Mg2RhAlIn2 in C2/m by r²SCAN (remark: doubtful: the cell and its end members may not have kept one structure) => ΔE_mix vs. R-3m Mg2RhAl3 and R-3m Mg2RhIn3 21.90 meV per atom